Calculated properties

transition-state theory on HSE06-D3(BJ)//r2SCAN+rVV10 gives the etch step (*Si)2(*SiH)SiH + H2(g) → (*Si)(*SiH)SiH2 + *SiH (H2 breaking the Si-Si back bond) on silicon (100)-(2×1) with a single hydrogen on each dimer atom (periodic surface cell, 1.18 nm² in area) (remark: r2SCAN+rVV10 missed its lab check on barriers) a log10 of the reaction rate per free site (s⁻¹) from the gas at 1 Torr and 25 °C of -38.8, a log10 of the reaction rate per free site (s⁻¹) from the gas at 1 Torr and 250 °C of -20.4 and a log10 of the reaction rate per free site (s⁻¹) from the gas at 1 Torr and 600 °C of -10.6.
r2SCAN meta-GGA gives the V(Al)–V(O) pair in sapphire (aluminium oxide) (q = -1) a Bader charge of one Al atom 2.9 Å from the defect center of 2.51 e, a Bader charge of one O atom 2.9 Å from the defect center of -1.67 e, a mean Bader charge per atom for 2 O atoms lying 3.0 Å from the defect center of -1.66 e, a Bader charge of one Al atom 3.0 Å from the defect center of 2.52 e, a Bader charge of one O atom 3.2 Å from the defect center of -1.68 e and a Bader charge of one O atom 3.4 Å from the defect center of -1.68 e.
harmonic transition-state theory on r2SCAN+rVV10//rev-vdW-DF2 predicts that the reaction CH3C(O)2CHC(CH2)O* + O* → CH3C(O)2CHC(CH)O* + OH* on the Ru(10-15) surface (remark: the same calculation in rev-vdW-DF2 missed its lab check on barriers) has a log10 of the site-normalized forward rate constant in s⁻¹ at unit coverages, 200 °C of -6.2, a log10 of the site-normalized forward rate constant in s⁻¹ at unit coverages, 300 °C of -2.9, a log10 of the site-normalized forward rate constant in s⁻¹ at unit coverages, 400 °C of -0.5 and a log10 of the reverse rate constant in s⁻¹ at 300 °C, per site at unit coverages of 3.9.
RPBE on r2SCAN+rVV10 geometries predicts that a parallel-plate capacitor of wurtzite-type Al0.67Sc0.33N(0001) with both Al(111) plates grounded (8 cation planes thick, ordered alloy with zigzag chains of the rarer cation, fcc Al strained to fit the film, abrupt single-domain model, with 1/3 O added for each outermost cation at its top interface, polarized toward the top interface) (remark: not checked against measurements; an electrode reconstructed) has an internal electric field along the film normal (positive along the polarization) of -0.6 MV/cm.
PBEsol ΔSCF on r2SCAN+rVV10 geometries gives a C atom (in C8H11O2Si; bonded to 2 C and Si) of the adsorbed product of the step N-H* + SiPh(OMe)3 → N-SiPh(OMe)2* + MeOH on (0001)-oriented β-Si3N4 with surface concentrations of 6.0 × 10¹⁴ NH2/cm² and 6.0 × 10¹⁴ NH/cm² (surface coverage 0.67 nm⁻²) (remark: its lab check passed, but had no case like this; the product may have lower forms) an E_B(C 1s) (adsorbate-free surface E_vac = 0, calibrated to one experimental line) of 288.62 eV.
rev-vdW-DF2 with HSE06 band edges gives B(i) in 4H-carborundum (P6_3mc) (using elemental reference phases for the atomic chemical potentials) (remark: a lower state may be missing; not checked against measurements) a formation energy ΔE_f with the Fermi level at the center of the bandgap of 5.21 eV and a lowest-formation-energy charge state at midgap of 1 e.
RPBE + defect scattering theory gives Zr vacancy in Zr4Al3 (P6/mmm) (the 2d Zr site) (remark: not checked against measurements) an orientationally averaged specific residual resistivity (dilute limit) of 44.2 μΩ cm per at.%.
B3LYP-D4/C-PCM predicts that the second intermediate in the aqueous cleavage of the Si-Sn bond of SiH3-SnH3 (a cluster model of SiGeSn) by F⁻ (3 further explicit waters, etchant at 1 mol/L, associative path; at this point: with the bond broken and a new group on the center) has a r(Si–Sn_leaving) of 3.677 Å, a Si–F bond distance (new bond) of 1.713 Å and an entering group–reaction centre–leaving group bond angle of 174 degrees.
transition-state theory on optB88-vdW//r2SCAN+rVV10 gives bis(ethylcyclopentadienyl)ruthenium adsorbed on a full inhibitor layer of pyridine (bound by pyridine + H* → C5H6N*; 1.4 per nm²) on amorphous TiO2 with 4.1 OH/nm² (1.46 nm² of surface per supercell) (remark: not checked against measurements; one patch of a glass that a learned potential made; the reference layer relaxed to a lower form; with estimated vibrations) an Arrhenius activation energy of molecular desorption at 250 °C of 1.08 eV, a log10 k_des (k_des in s⁻¹) for desorption of the intact molecule at 150 °C of 5.3, a log10 k_des (k_des in s⁻¹) for desorption of the intact molecule at 250 °C of 7.8 and a log10 k_des (k_des in s⁻¹) for desorption of the intact molecule at 350 °C of 9.5.
LC-ωPBE-D3(BJ)/SMD//B3LYP-D4 predicts that Ge-Si bond breaking by OH⁻(aq) in SiGe modeled as a GeH(GeH3)(SiH3)-SiH3 cluster (3 extra explicit H2O, [etchant] = 1 M, direct route, no adduct) (remark: this method missed its lab check) has a Gibbs energy change ΔG for forming the prereaction complex from the separated reactants at 25 °C of 31.8 kJ mol⁻¹, an intermediate free energy referenced to the free reactants (bond broken, entering group bonded to the centre, 25 °C) of 131.7 kJ mol⁻¹, a Gibbs energy ΔG of transition state 2 (transfer of hydrogen) relative to the infinitely separated reactants at 25 °C of 138.2 kJ mol⁻¹ and a relative Gibbs energy of the post-reaction complex (25 °C, separated reactants as zero) of 42.1 kJ mol⁻¹.
r2SCAN+rVV10 with HSE06 band edges gives Zr(As) in arsenic(III) selenide (As2Se3) (C2/m) (Wyckoff position 4i, 6-fold coordinated by Se at 2.68 Å on average, chemical potentials chosen to minimize the formation energy, μ_Zr = -4.37 eV and μ_As = 0 eV referenced to the elements) (remark: not checked against measurements) a ΔE_f(q = +1) with the Fermi energy at the VBM of -0.10 eV, a ΔE_f(q = -1) with the Fermi energy at the VBM of 1.50 eV and a formation energy ΔE_f with the Fermi level at the center of the bandgap of 0.44 eV.
optB86b-vdW on r2SCAN geometries gives vacancy-mediated Zn diffusion in titanium trialuminide (TiAl3) (I4/mmm) (substitutional on the Al site, paired with an Al vacancy, chemical potentials limited by the elemental phases or spontaneous vacancy formation, competing compounds neglected) (remark: the same calculation in r2SCAN missed its lab check; an upper bound; diffusion in real samples may be far faster) an activation energy of diffusion with equilibrium vacancies, Ti-rich of 2.65 eV and an activation energy of diffusion with equilibrium vacancies, Al-rich of 3.18 eV.